Calculated properties

[r²SCAN-D4//ωB97X-D3(BJ)] the gas-phase protolysis Sn(N(CH3)2)4 + HI → Sn(N(CH3)2)3I + HN(CH3)2: ΔH_rxn at 298 K = -124.2 kJ/mol
[ωB97M-V//ωB97X-D3(BJ)] the gas-phase protolysis Hf(OH)3F + H2O → Hf(OH)4 + HF (remark: this method missed its lab check on transition metals' reaction enthalpies): ΔH_rxn at 298 K = 54.5 kJ/mol, ΔGr at 1 bar and 100 °C = 52.9 kJ/mol, ΔGr at 1 bar and 200 °C = 52.8 kJ/mol, ΔGr at 1 bar and 300 °C = 52.5 kJ/mol, ΔGr at 1 bar and 400 °C = 52.2 kJ/mol
[PW6B95-D3(BJ)//ωB97X-D3(BJ)] abstraction reaction GaF3 + GeH3 → GaF2 + GeH3F in the gas phase: ΔH_rxn at 298 K = -27.0 kJ/mol
[PBE0-D3(BJ)//ωB97X-D3(BJ)] the gas-phase oxidative addition IrCl3 + CH3CH2I → Ir(C2H5)Cl3I (remark: the same calculation in ωB97M-V missed its lab check on transition metals' reaction enthalpies; strong spin-orbit coupling is left out; the path may end in a higher isomer of the product): ΔH_rxn at 298 K = -91.5 kJ/mol
[ωB97M-V//ωB97X-D3(BJ)] gas-phase protolysis Ti(NH2)2CpCl + NH3 → Ti(NH2)3Cp + HCl (remark: this method missed its lab check on transition metals' reaction enthalpies): ΔH_rxn at 298 K = 97.3 kJ/mol, ΔGr at 1 bar and 100 °C = 97.8 kJ/mol, ΔGr at 1 bar and 200 °C = 97.3 kJ/mol, ΔGr at 1 bar and 300 °C = 96.5 kJ/mol, ΔGr at 1 bar and 400 °C = 95.5 kJ/mol
[PBE0-D3(BJ)//ωB97X-D3(BJ)] ligand-exchange pathway from Si(OCH3)4 + AlCl3 to SiCl(OCH3)3 + Al(CH3O)Cl2 in the gas phase (remark: not checked against measurements): ΔH_rxn at 298 K = 23.8 kJ/mol
[r²SCAN-D4//ωB97X-D3(BJ)] ligand-exchange pathway from IrH3F3 + AlH3 to IrH4F2 + AlH2F in the gas phase (remark: not checked against measurements; a species has a lower, rearranged form; strong spin-orbit coupling is left out; a species is a high-lying quartet, not what would really form): ΔH_rxn at 298 K = -180.4 kJ/mol
[CCSD(T)//ωB97X-D3(BJ)] ligand-exchange pathway from ScCl3 + In(CH3)3 to Sc(CH3)Cl2 + In(CH3)2Cl in the gas phase (remark: not checked against measurements): ΔH_rxn at 298 K = 59.2 kJ/mol
[PW6B95-D3(BJ)//ωB97X-D3(BJ)] gas-phase protolysis RuCp2 + CH3CH2OH → Ru(CH3CH2O)Cp + CpH (remark: the same calculation in ωB97M-V missed its lab check on transition metals' reaction enthalpies): ΔH_rxn at 298 K = 253.9 kJ/mol
[CCSD(T)//ωB97X-D3(BJ)] ligand-exchange pathway from WO(CH3)3Cl + Al(CH3)3 to WO(CH3)4 + Al(CH3)2Cl in the gas phase (remark: not checked against measurements): ΔH_rxn at 298 K = 0.1 kJ/mol
[r²SCAN-D4//ωB97X-D3(BJ)] the gas-phase abstraction HfCl4 + GeH3 → HfCl3 + GeH3Cl (remark: the same calculation in ωB97M-V missed its lab check on transition metals' reaction enthalpies; strong spin-orbit coupling is left out): ΔH_rxn at 298 K = 96.7 kJ/mol
[ωB97M-V//ωB97X-D3(BJ)] the gas-phase ligand exchange Pt(CH2CHCH2)2 + GeH4 → PtH(CH2CHCH2) + GeH3CH2CHCH2 (remark: not checked against measurements): ΔH_rxn at 298 K = 118.3 kJ/mol, ΔGr at 1 bar and 100 °C = 92.2 kJ/mol, ΔGr at 1 bar and 200 °C = 85.4 kJ/mol, ΔGr at 1 bar and 300 °C = 78.7 kJ/mol, ΔGr at 1 bar and 400 °C = 71.9 kJ/mol
[PW6B95-D3(BJ)//ωB97X-D3(BJ)] gas-phase abstraction Sc(Me-amd)Cp2 + OH → Sc(CH3NC(CH2)NCH3)Cp2 + H2O, Me-amd: N,N'-dimethylacetamidinate (remark: the same calculation in ωB97M-V missed its lab check on transition metals' reaction enthalpies): ΔH_rxn at 298 K = -89.5 kJ/mol
[ωB97M-V//ωB97X-D3(BJ)] vapor-phase conversion of RhCl3 into Rh(C2H5)Cl3I via CH3CH2I oxidative addition (remark: this method missed its lab check on transition metals' reaction enthalpies; a ground state's spin is unsure; a species has a lower, rearranged form): ΔH_rxn at 298 K = -27.3 kJ/mol, ΔGr at 1 bar and 100 °C = 33.1 kJ/mol, ΔGr at 1 bar and 200 °C = 49.5 kJ/mol, ΔGr at 1 bar and 300 °C = 65.7 kJ/mol, ΔGr at 1 bar and 400 °C = 81.6 kJ/mol
[PBE0-D3(BJ)//ωB97X-D3(BJ)] gas-phase reaction Pt(OH)Cl(CO)2 + H2O → Pt(OH)2(CO)2 + HCl (remark: the same calculation in ωB97M-V missed its lab check on transition metals' reaction enthalpies): ΔH_rxn at 298 K = 88.2 kJ/mol
[ωB97M-V//ωB97X-D3(BJ)] ligand-exchange pathway from TaH3(CH3O)2 + BH3 to TaH4(CH3O) + BH2OCH3 in the gas phase (remark: not checked against measurements): ΔH_rxn at 298 K = 52.4 kJ/mol, ΔGr at 1 bar and 100 °C = 46.2 kJ/mol, ΔGr at 1 bar and 200 °C = 43.6 kJ/mol, ΔGr at 1 bar and 300 °C = 40.8 kJ/mol, ΔGr at 1 bar and 400 °C = 37.9 kJ/mol
[ωB97M-V//ωB97X-D3(BJ) (ωB97X-V for some structures)] the gas-phase ligand exchange Ru(C2H5)Cp(CO)2 + Al(CH3)3 → Ru(C2H5)(CH3)(CO)2 + Al(CH3)2Cp (remark: not checked against measurements): ΔH_rxn at 298 K = 175.5 kJ/mol, ΔGr at 1 bar and 100 °C = 169.8 kJ/mol, ΔGr at 1 bar and 200 °C = 167.9 kJ/mol, ΔGr at 1 bar and 300 °C = 166.0 kJ/mol, ΔGr at 1 bar and 400 °C = 163.9 kJ/mol
[PBE0-D3(BJ)//ωB97X-D3(BJ)] gas-phase reaction Sc(NH2)2Cl + NH3 → Sc(NH2)3 + HCl (remark: the same calculation in ωB97M-V missed its lab check on transition metals' reaction enthalpies): ΔH_rxn at 298 K = 124.7 kJ/mol
[PBE0-D3(BJ)//ωB97X-D3(BJ)] the gas-phase abstraction Cu(acac)2 + NH2 → Cu(CH3C(O)CHC(CH2)O)(acac) + NH3, acac: acetylacetonate (remark: the same calculation in ωB97M-V missed its lab check on transition metals' reaction enthalpies): ΔH_rxn at 298 K = -54.5 kJ/mol
[PBE0-D3(BJ)//ωB97X-D3(BJ)] gas-phase reaction RhCl3 + CH3SH → Rh(CH3S)Cl2 + HCl (remark: the same calculation in ωB97M-V missed its lab check on transition metals' reaction enthalpies; a ground state's spin is unsure): ΔH_rxn at 298 K = -92.5 kJ/mol
[r²SCAN-D4//ωB97X-D3(BJ)] abstraction reaction Ga(CH3)3 + CF3 → Ga(CH2)(CH3)2 + CHF3 in the gas phase: ΔH_rxn at 298 K = -22.8 kJ/mol
[PW6B95-D3(BJ)//ωB97X-D3(BJ)] gas-phase protolysis MnCp2 + CH3OH → Mn(CH3O)Cp + CpH (remark: the same calculation in ωB97M-V missed its lab check on transition metals' reaction enthalpies; a ground state's spin is unsure): ΔH_rxn at 298 K = 47.4 kJ/mol
[PW6B95-D3(BJ)//ωB97X-D3(BJ)] gas-phase reaction Hf(CH3O)(MeCp)2(CH3) + cyclo[OSiH2OSiH2OSiH2] → Hf(OSiH2OSiH2OSiH2OCH3)(MeCp)2(CH3), second reactant: a molecular model of a siloxane ring of three Si; surface modeled: silica (remark: not checked against measurements): ΔH_rxn at 298 K = -63.2 kJ/mol
[PBE0-D3(BJ)//ωB97X-D3(BJ)] vapor-phase conversion of Ru(CO)3 into RuH(GeH3)(CO)3 via GeH4 oxidative addition (remark: the same calculation in ωB97M-V missed its lab check on transition metals' reaction enthalpies): ΔH_rxn at 298 K = -165.3 kJ/mol